{"formula": "V2B3 on a Si(001) substrate", "xc": "DFT (r2SCAN)", "interfacial energy [J/m^2]": 1.86}
{"formula": "In0.0625Al0.875Ga0.0625As/Zn0.375Cd0.0625Mg0.5625S0.75Se0.125Te0.125 heterojunction, coherently strained to (110)-oriented Ge", "xc": "HSE06 + SOC", "remark": "this method failed a lab check: barrier for electrons", "band offset CBM(Zn0.375Cd0.0625Mg0.5625S0.75Se0.125Te0.125) − CBM(In0.0625Al0.875Ga0.0625As) [eV]": 0.031}
{"formula": "1L PbI2 on an As(0001) electrode", "xc": "r²SCAN+rVV10", "unrelaxed separation energy per unit area [J/m^2]": 0.185, "interlayer distance [Å]": 3.564, "contact work function [eV]": 4.471, "VL shift on addition of the two-dimensional layer [eV]": -0.134}
{"formula": "Lu/amorphous HfSiO4 gate stack", "xc": "r²SCAN with HSE06 band edges", "remark": "a learned potential made the glass; doubtful", "p-type Schottky barrier [eV]": 5.03}
{"formula": "Pnma NaMgF3(010) on P2/c Lu2WO6(100)", "xc": "r²SCAN+rVV10", "work of separation W_sep [J/m^2]": 1.10, "shortest film–substrate distance [Å]": 2.11, "interface dipole [eV]": -0.62}
{"formula": "ErAu2 on 4H-SiC(0001)", "xc": "r²SCAN with HSE06 band edges", "remark": "this method failed its lab check; 4f levels left out", "n-type Schottky barrier [eV]": 1.36, "p-type Schottky barrier [eV]": 1.77}
{"formula": "orthorhombic SrCaGe(100)/cubic AlSb(110) heterostructure", "xc": "r²SCAN+rVV10 with HSE06 band edges", "band offset VBM(SrCaGe) − VBM(AlSb) [eV]": 0.32, "band offset CBM(SrCaGe) − CBM(AlSb) [eV]": -0.38}
{"formula": "CoSi2(111)/Si(111) interface (type B) with interstitial H", "case": "areal density 1.95 × 10¹⁴ cm⁻²", "xc": "DFT (r2SCAN)", "remark": "the contact is strongly strained; a lone dopant may differ; an idealized interface; this method failed its lab check", "ΔE (main interface site → interstitial site in Si interior) [eV]": 1.22, "interfacial interstitial energy relative to the main interface site [eV]": 0.00, "energy of an interstitial in bulk CoSi2 relative to the main interface site [eV]": 0.37}